First-principles data

CaScSe2 in P4/nmm by PBEsol -> average DOS within approximately ±0.4 eV of the Fermi level 0.386 states/eV per atom
MgPd₂Zn in I4/mmm, #139, neutral missing Pd atom (v(Pd)), cell size N_atoms = 32 by r2SCAN -> average DOS within approximately ±0.4 eV of the Fermi level 0.268 states/eV per atom
Ti2ZnN in P63/mmc, Co substituting for Zn, 1 in 8 by PBEsol -> average DOS within approximately ±0.4 eV of the Fermi level 0.630 states/eV per atom, spin polarisation of the electronic states near the Fermi level -3.64 %, total spin magnetic moment of the cell 0.630 μB, largest atomic spin magnetic moment 0.925 μB
Mg2Sc2Au2AgZn in P-4m2, neutral Sc-on-Ag antisite, 32-atom cell by r²SCAN+SOC -> average DOS within approximately ±0.4 eV of the Fermi level 0.522 states/eV per atom
4H hexagonal Ag, substitutional Sb impurity (Sb(Ag)) (site 1 of 2), 1 of 36 replaced by mBEEF -> average DOS within approximately ±0.4 eV of the Fermi level 0.277 states/eV per atom
LaAl₃Si in I4mm, #107, Ga replacing Al (Ga(Al)) (5-fold site), 1 of 15 replaced by vdW-DF-cx -> average DOS within approximately ±0.4 eV of the Fermi level 0.450 states/eV per atom
Pd₉CuZn₂ in P4/mmm, #123, Al replacing Zn (Al(Zn)), 1 of 8 replaced by r²SCAN+SOC -> average DOS within approximately ±0.4 eV of the Fermi level 0.800 states/eV per atom
Pd₂ZnSi₂ in C2/m, #12 by r2SCAN -> average DOS within approximately ±0.4 eV of the Fermi level 0.286 states/eV per atom, modulus of rigidity (Hill average) 51.66 GPa, Young's modulus E in the Hill approximation 137.1 GPa, Poisson's ratio from the Hill-averaged bulk and shear moduli 0.327, speed of sound (longitudinal, polycrystalline) 5.380 km/s, polycrystalline transverse sound velocity 2.727 km/s
Sc₄NS in C2/m, #12, P replacing S (P(S)), 1 of 6 replaced by PBEsol -> average DOS within approximately ±0.4 eV of the Fermi level 0.659 states/eV per atom
PtGaAl₄ in Fddd, #70 by PBEsol (remark: doubtful) -> average DOS within approximately ±0.4 eV of the Fermi level 0.250 states/eV per atom
Co2Pt5Ni5 in C2/m by HSE06 -> average DOS within approximately ±0.4 eV of the Fermi level 0.375 states/eV per atom, spin polarisation of the electronic states near the Fermi level -37.37 %, largest atomic spin magnetic moment 2.324 μB
CaMg₈Al₄ in C2/m, #12, neutral Mg self-interstitial (Mgᵢ), cell size N_atoms = 26 by LDA -> average DOS within approximately ±0.4 eV of the Fermi level 0.374 states/eV per atom
La₈Rh₅Co in I4̄, #82, Ag replacing Rh (Ag(Rh)) (site 1 of 2), 1 of 10 replaced by optB88-vdW -> average DOS within approximately ±0.4 eV of the Fermi level 0.609 states/eV per atom
Nb₂MoRu in Fm3̄m, #225, neutral missing Ru atom (v(Ru)), cell size N_atoms = 32 by PBEsol -> average DOS within approximately ±0.4 eV of the Fermi level 0.509 states/eV per atom
Sr₂CuO₃ in Immm, #71, Pb replacing Sr (Pb(Sr)), 1 of 10 replaced by mTASK -> average DOS within approximately ±0.4 eV of the Fermi level 0.114 states/eV per atom
MgAl₁₁N₈As₄ in Cm, #8, closely spaced dopants by HSE06 -> average DOS within approximately ±0.4 eV of the Fermi level 0.068 states/eV per atom
SrCaPt₈B₂ in P3̄1m, #162, neutral Pt on the B site (Pt(B)), cell size N_atoms = 36 by r²SCAN+D3(BJ) -> average DOS within approximately ±0.4 eV of the Fermi level 0.483 states/eV per atom
Hf3Zr3CN3 in P1, Ti substituting for Zr (next to 2 C and 4 N), 1 in 9 by r2SCAN -> average DOS within approximately ±0.4 eV of the Fermi level 0.528 states/eV per atom
Ba₂Zn₄Ga₃Si in P4̄m2, #115, neutral missing Ga atom (v(Ga)) (4-fold site), cell size N_atoms = 30 by BEEF-vdW -> average DOS within approximately ±0.4 eV of the Fermi level 0.440 states/eV per atom
La₂Zn₆Ge₃ in P6̄2m, #189 by r²SCAN+SOC -> average DOS within approximately ±0.4 eV of the Fermi level 0.150 states/eV per atom
TaS₂ in R3̄m, #166, Nb replacing Ta (Nb(Ta)), 1 of 8 replaced by r²SCAN+D3(BJ) -> average DOS within approximately ±0.4 eV of the Fermi level 0.447 states/eV per atom
FrGaP in Immm, #71 by r2SCAN -> average DOS within approximately ±0.4 eV of the Fermi level 0.200 states/eV per atom
HfAg₃S₄ in P4̄3m, #215, vanadium replacing Hf, 1 of 4 replaced by r2SCAN -> average DOS within approximately ±0.4 eV of the Fermi level 0.576 states/eV per atom
CoSeBr in Pmmn, #59 by rVV10 -> average DOS within approximately ±0.4 eV of the Fermi level 0.642 states/eV per atom, spin polarisation of the electronic states near the Fermi level -2.68 %, largest atomic spin magnetic moment 0.099 μB
Ta4Ru5Zn in P4/mmm, neutral H interstitial, 40-atom cell by optB88-vdW -> average DOS within approximately ±0.4 eV of the Fermi level 0.791 states/eV per atom
Pt₃Ag₅ in P4/mmm, #123 by TM (remark: doubtful) -> average DOS within approximately ±0.4 eV of the Fermi level 0.729 states/eV per atom
AlTaC₂ in P3m1, #156, Si replacing Al (Si(Al)), 1 of 9 replaced by r2SCAN -> average DOS within approximately ±0.4 eV of the Fermi level 0.079 states/eV per atom
CaMgLaAg in P4mm, #99 by WC -> average DOS within approximately ±0.4 eV of the Fermi level 0.874 states/eV per atom
WAs2 in C2/m by HISS -> average DOS within approximately ±0.4 eV of the Fermi level 0.233 states/eV per atom
Y₃Ag₂Al₇ in C2/m, #12, Ni replacing Al (Ni(Al)) (6-fold site), 1 of 21 replaced by HSE06 -> average DOS within approximately ±0.4 eV of the Fermi level 0.365 states/eV per atom
VWGeSi₃ in P4mm, #99, Ga replacing Ge (Ga(Ge)), 1 of 4 replaced by r2SCAN -> average DOS within approximately ±0.4 eV of the Fermi level 0.324 states/eV per atom
Zr₃C₂ in Immm, #71 by HSE12s -> average DOS within approximately ±0.4 eV of the Fermi level 0.370 states/eV per atom